{"compound": "the reaction Cu(Cp)* + H* → Cu* + CpH* on Al/Cu-terminated θ-CuAl2(101)", "method": "rev-vdW-DF2", "remark": "the saddle is only one stage's, and another may be higher; DFT didn't follow the whole path", "length of the breaking Cu-C bond in the transition state [angstrom]": 2.25, "transition-state C–H distance for the bond being formed [angstrom]": 1.49, "absolute value of the transition-state imaginary frequency, frozen slab [cm-1]": 748, "net Bader charge of the adsorbate at the transition state [e]": -1.07, "ZPE correction to E_a,fwd [eV]": -0.06}